lone manganese adatom on suspended monolayer 1H-WSe2 with one W vacancy and its entire first Se coordination shell of six atoms also vacant, adsorption minimum, periodically repeated 74-atom sheet
functional: r2SCAN+rVV10
energy of the highest occupied state referenced to the atom-side vacuum level: -5.20 eV
LUMO energy relative to the vacuum level on the atom's side: -5.06 eV

amorphous mixed oxide of indium, gallium and zinc in the atomic proportions 4:2:3, O atom (bonded to 3 In and 1 Zn; 3.36 Å from the defect) at interstitial H (charge +1; as a hydroxyl; nearest metals In at 2.6 Å, In at 2.6 Å, In at 2.7 Å, Ga at 2.8 Å and In at 3.0 Å)
functional: DFT (r2SCAN)
remark: not checked against measurements; a learned potential made the glass; without the cell's charged background, about 0.2 eV higher per unit of positive charge; with the core hole its sign may differ
initial-state contribution to the O 1s binding energy shift from the average over O atoms in the defect-free film: -0.19 eV
initial-state oxygen 1s core-electron binding energy minus that of the same atom without the defect: 0.08 eV

an isolated pair of neutral Li and C atoms, lowest electronic state found, classical scattering by the repulsive part of the potential, by centre-of-mass energy
functional: scalar-relativistic Hartree-Fock
remark: not checked against measurements
momentum transfer cross-section σ_mt at a collision energy of 100 eV: 0.766 Å²
momentum transfer cross-section σ_mt at a collision energy of 300 eV: 0.326 Å²
momentum transfer cross-section σ_mt at a collision energy of 1000 eV: 0.102 Å²
momentum transfer cross-section σ_mt at a collision energy of 3000 eV: 0.0260 Å²

F/NH-terminated β-Si3N4(0001) (6.0 F/nm², 6.0 NH/nm²), etch step (*N)2(*NH)SiF + HF(g) + HF(g) → (*N)2SiF2···*NH2 + HF(g) (HF adding across the Si-N back bond (to *NH), with a second HF as the proton's relay), supercell cross-section 1.50 nm²
functional: r2SCAN+rVV10
remark: not checked against measurements
coadsorption energy E_coads of both reactant molecules (negative = bound): -0.77 eV
ΔE_rxn with reactants and products at infinite separation: 0.14 eV
reaction energy from separated reactants to adsorbed products: -0.31 eV
desorption energy of the gas-phase product: 0.45 eV

gas-phase dissociation iPr-fmd → (CH3)2CHNCHN + iPr, parent molecule: the neutral radical of the N,N'-diisopropylformamidinato ligand
functional: PBE0-D3(BJ)//ωB97X-D3(BJ)
remark: not checked against measurements
D_0: 3.14 eV

amorphous Ta2O5 surface with an OH density of 4.7 nm⁻², tetrakis(dimethylamido)hafnium adsorbed on a full inhibitor layer of acetylacetone (enol) (bound by Hacac + OH* → C5H7O2* + H2O; 3.1 per nm²), simulation cell cross-section 1.27 nm²
functional: r2SCAN+rVV10
remark: one patch of a glass that a learned potential made; the slab has a lower form
shortest intermolecular H···H contact (molecule to inhibitor): 2.09 Å
height of the precursor Hf atom above the topmost heavy atom of the undisturbed layer: 0.6 Å
total Bader charge of the adsorbed molecule: 0.01 e

the reaction H2O* + O* → 2 OH* on Si-terminated tetragonal WSi2(112)
functional: optB88-vdW//rev-vdW-DF2
remark: the same calculation in rev-vdW-DF2 missed its lab check; the surface itself rearranges; a lower minimum lies just before the saddle; the top lies below the separated reactants or products
activation barrier with respect to the separately adsorbed reactants: -0.31 eV

melt-quenched amorphous InGaZnO4 (quench rate 3 K/ps), Zn atom (bonded to 4 O; 3.53 Å from the defect) at interstitial H (charge +1; as a hydroxyl; nearest metals In at 2.6 Å, Zn at 2.6 Å, In at 2.6 Å, Ga at 2.7 Å and Zn at 2.9 Å)
functional: LAK on r2SCAN geometries
remark: such values missed their lab check; a learned potential made the glass; includes a lasting rearrangement of the glass
⁶⁷Zn NQCC (C_Q): 13.8 MHz

NbSi2(10-12) slab with one Ti atom substituted at the Nb site 4.1 Å below its Si-terminated surface
functional: RPBE on rescaled rev-vdW-DF2 geometries
remark: the same calculation in rev-vdW-DF2 missed its lab check on pure metals
E_f(Ti_Nb) with respect to solid Ti and Nb: 0.12 eV

reaction Rh(hfac)(CO)2* + O* → Rh(hfac)(CO)* + CO2* on Rh(111), hfac: hexafluoroacetylacetonate
functional: harmonic transition-state theory on optB88-vdW//rev-vdW-DF2
remark: the same calculation in rev-vdW-DF2 missed its lab check on barriers; the saddle is only one stage's, and another may be higher; DFT didn't follow the whole path
log10(k_f/s⁻¹) at 200 °C, per site at unit coverages: -1.5
log10(k_f/s⁻¹) at 300 °C, per site at unit coverages: 1.0
log10(k_f/s⁻¹) at 400 °C, per site at unit coverages: 2.8
log10 of the reverse rate constant in s⁻¹ at 300 °C, per site at unit coverages: 7.0

OH-terminated amorphous SiO2 (4.1 OH nm⁻²), N atom (in C4H12N2Sn; bonded to 2 C and Sn; accepting an H bond from O) of the adsorbed product of the step O-H* + O-Sn(NMe2)3* → (O)2Sn(NMe2)2* + HNMe2 (earlier: Sn(NMe2)4 binds at O-H and loses NMe2 as HNMe2), 0.69 nm⁻² coverage
functional: r2SCAN+rVV10
remark: one small patch, and a learned potential made the glass; the surface is metastable, as it has a lower form; the product may have lower forms
minimum N–C bond length: 1.47 Å
max. N-C bond distance: 1.48 Å
d_N-Sn: 2.05 Å
length of the hydrogen bond accepted from oxygen, measured between H and the acceptor: 1.73 Å
z − z(top heavy atom of the adsorbate-free surface): 1.3 Å

Mg-doped polar orthorhombic ZrO2 (Pca2₁) with Mg on 3.12% of cation sites and charge-compensating vacancies on 1.56% of O sites, (001) epitaxial film, -1% biaxial strain, alloy modeled by one Zr31MgO63 SQS
functional: DFT (PBEsol)
remark: not checked against measurements
tr(ε^S)/3 (static, relative): 25.4
low-frequency dielectric constant along the growth direction at constant strain: 27.8
tr(ε_∞)/3: 5.43
low-frequency dielectric constant along [100], the long axis, at constant strain: 21.6
static relative permittivity ε_r along the b axis at constant strain: 26.7
ε_cc(0) at fixed strain, c being the polar axis: 27.8

N on O's site in amorphous In-Zn oxide (In:Zn = 1:5), at an O site originally bonded to Zn at 1.94 Å, Zn at 1.94 Å, Zn at 2.03 Å, Zn at 2.14 Å, Fermi level at the conduction band minimum, against ½N2 and ½O2
functional: DFT (r2SCAN)
remark: a learned potential made the glass; not checked against measurements, and a related check on crystals missed; one site in one model; in a larger cell the conduction band may take its electrons
defect formation energy E^f[X^q] for q = -1: 4.59 eV

wurtzite GaN (P63mc), Mn on Ga's site next to a vacancy of Ga, net spin 4 μB at charge +1 and 5 μB at charge 0
functional: DFT (r2SCAN)
remark: the spin is unsure
generalised configuration coordinate offset ΔQ between the +1 and 0 charge states: 1.31 amu^½ Å
largest atom displacement on changing charge state, +1/0: 0.12 Å

O vacancy in amorphous In–Ga–O with a cation ratio In:Ga of 1:1, 8 sites averaged, 3 In and 1 Ga around the O site, E_F at the conduction band minimum, chemical potential referenced to ½O2
functional: hybrid DFT (HSE06)
remark: a learned potential made the glass; not checked against measurements; some of its traps are shallow in r2SCAN, and may ionise in a larger cell
defect formation energy E^f[X^q] for q = 0: 3.79 eV

interstitial H in amorphous In-Ga-O with an In/Ga atomic ratio of 1/2, independent structural model 2 with 180 atoms
functional: HISS
remark: a learned potential made the glass; not checked against measurements
depth of the (+1/-1) level below the conduction band edge with each charge state at its most stable site and only the hydride counted at -1: -0.43 eV
(+1/-1) charge transition level below the conduction band minimum, between the most stable site of each charge state: 0.02 eV

interstitial N in a stack of orthorhombic Hf0.5Zr0.5O2 between TiN(111) electrodes with 5.6 more O per nm², N = 6.3×10¹³ cm⁻², 1.4 Å from the electrode's outermost plane at interface 2
functional: DFT (r2SCAN)
remark: one site in one model; the defect moves or rebonds away from this site
Bader charge transfer from defect to electrode, in electrons gained by the electrode: -0.97
d_min of the N atom (bond to Ti): 2 Å
Bader effective charge of the N atom (negative = electrons gained): -1.74 e

clean (100) surface of TiN, C atom (bonded to 2 N, and to Ti of the surface) of intact adsorbed 1,3-dimethylimidazol-2-ylidene, 0.86 nm⁻² coverage
functional: r2SCAN on r2SCAN+rVV10 geometries
remark: the hole is probably overscreened in this small cell
final-state Bader charge of C, including the core-hole charge: -0.23 e
Bader electrons gained by the adsorbate upon core-hole creation (overestimates the charge transfer): 1.01

Au segregated at the Σ9 (221)[1-10] symmetric tilt grain boundary in fcc Cu, one Cu atom replaced by solute per 0.77 nm² of GB, 0.5 Å from the boundary plane
functional: DFT (r2SCAN)
remark: this method missed its lab check
ΔE_seg (bulk Cu substitutional reference, negative = exothermic segregation): -0.11 eV

Cl adsorbed on clean Ru(0001), coverage 1.3 nm⁻², reaction HCl(g) → Cl(surface) + 1/2 H2(g), 0.76 nm^2 surface supercell
functional: rev-vdW-DF2//r2SCAN+rVV10
remark: r2SCAN+rVV10 missed its lab check
mean reaction energy between zero coverage and this coverage: -1.69 eV

c-CCHCHCHCH/Ir(211)
functional: rev-vdW-DF2
smallest bond length between C of the adsorbate and Ir of the surface: 1.99 Å
longest C-C bond length in the adsorbate: 1.49 Å
longest C–H bond in the adsorbed species: 1.10 Å

gas-phase reaction Al(C2H5)2(hfac) → Al(C2H5)2 + hfac, hfac: hexafluoroacetylacetonate
functional: r2SCAN-D4//PBE0-D3(BJ)
remark: not checked against measurements
reaction enthalpy Δ_rH at T = 298 K: 573.8 kJ mol⁻¹

aqueous reaction Si(NHSiH3)(OSiH3)(OH)-OSiH3 + H3O⁺ (acid hydrolysis of the Si-O bond, silicon oxynitride cluster model), 1 M etchant, 3 more waters treated explicitly, associative channel
functional: ωB97M-V/SMD//B3LYP-D4
remark: this method missed its lab check
ΔG(separated reactants → reactant complex) at 25 °C: 30.4 kJ mol⁻¹
Gibbs energy of activation Δ‡G for TS1 measured from the isolated reactants (formation of the Si-O bond, 25 °C): 46.4 kJ mol⁻¹
G(first intermediate, adduct) − G(separated reactants) at 25 °C: 30.8 kJ mol⁻¹
ΔG of the second intermediate vs. separated reactants (adduct, 25 °C): 43.0 kJ mol⁻¹
free energy of the third activated complex (H transfer) relative to the sum of the individual reactant free energies at 25 °C: 48.7 kJ mol⁻¹
free energy of adduct intermediate IM3 with respect to the isolated reactants at 25 °C: 45.8 kJ mol⁻¹

GaAs (F-43m, no. 216), [11-2] shear on (111) at fixed hydrostatic p = 8 GPa, other σ_ij relaxed, σ and ε taken with respect to the unsheared state at p
functional: RPBE
τ_true at shear strain γ = 21%: 4.40 GPa
τ_true at shear strain γ = 24.5%: 4.48 GPa
τ_true at shear strain γ = 28%: 4.42 GPa
τ_true at shear strain γ = 31.5%: 4.24 GPa

near-interface H_i at the GaN(0001)/pseudomorphic Al0.25Ga0.75N interface, 5.0 Å into the Al0.25Ga0.75N from interface 1, the Ga face, (0001), of GaN against Al0.25Ga0.75N, bonded to 1 Ga + 1 N at charge +1, bonded to 1 Al + 2 Ga at charge -1, Fermi level at the VBM of GaN, against H2 molecules
functional: DFT (r2SCAN)
remark: one site in one model; not checked against measurements
E^f (q = +1): -0.08 eV
E^f (q = 0): 2.92 eV
E^f (q = -1): 4.36 eV

gas-phase reaction AlMe2(OSiMe3) → AlMe2 + OSiMe3
functional: a collision-limit estimate on ωB97M(2)//PBE0-D3(BJ)
remark: not checked against measurements
log10 of the upper-bound first-order rate constant (s⁻¹) in the high-pressure limit at 200 °C: -44.5
log10 of the upper-bound first-order rate constant (s⁻¹) in the high-pressure limit at 300 °C: -33.4
log10 of the upper-bound first-order rate constant (s⁻¹) in the high-pressure limit at 400 °C: -25.6

pristine CoSi2(111) terminated by a complete Si–Co–Si triple layer, C atom (in C2H6N; bonded to 3 H and N; one of 2 alike) of reacted Sn(NMe2)4 (split into C6H18N3Sn (on Co and Si) and C2H6N (on Si)), 0.91 nm⁻² coverage
functional: PBEsol ΔSCF on r2SCAN+rVV10 geometries
remark: its lab check passed, but had no case like this; other products may be lower
C 1s core-level binding energy (CLBE, Fermi-level reference, aligned to one measured peak): 285.28 eV

HF on a chlorinated rutile TiO2(110) slab with 2.6 terminal and 2.6 bridging Cl per square nanometre, coverage 0.87 × 10¹⁴ cm⁻², molecular state
functional: RPA+rSE@PBEsol//r2SCAN+rVV10
remark: not checked against measurements; depends on the slab's thickness
adsorbate binding energy E_b (more negative = stronger binding): -0.99 eV

extra Cu atom in ordinary-density amorphous SiO2 built by bond switching, charge state +2, E_F at midgap, averaged over the lowest-energy site of each cell
functional: DD-PBE0 on r2SCAN geometries
remark: not checked against measurements; the glass is a bond-switching model
solution energy relative to a free copper atom: -0.19 eV

RuAl(100) slab with Al termination and an adsorbed layer of Al atoms, cell cross-section 1.07 nm^2
functional: rev-vdW-DF2
remark: at best metastable in rev-vdW-DF2
work function Φ at 14.9 nm⁻²: 4.30 eV
mean net charge per adsorbate from Bader analysis, coverage 14.9 per nm²: -0.01 e
work function Φ at 16.7 nm⁻²: 4.49 eV
mean net charge per adsorbate from Bader analysis, coverage 16.7 per nm²: 0.06 e

gas-phase reaction Mg(vinyl)2 → MgH(vinyl) + C2H2
functional: PBE0-D3(BJ)
modulus of the imaginary harmonic frequency of the transition structure: 721 1/cm
breaking C-H bond length in the transition state: 1.902 Å
breaking Mg-C bond length in the transition state: 2.245 Å
d_TS(Mg-H), forming bond: 1.763 Å

W(110) (clean surface), tetrakis(dimethylamido)hafnium adsorbed on a full inhibitor layer of (diethylamino)trimethylsilane (bound by SiMe3(NEt2) → SiC7H18N* + ½ H2; 2.0 per nm²), lateral cell area 1.48 nm², under 10 Pa of gas
functional: transition-state theory on rev-vdW-DF2//r2SCAN+rVV10
remark: not checked against measurements; its electronic state is in doubt; with estimated vibrations
lg θ_eq for molecular adsorption at 250 °C, with no reactions considered: -9.3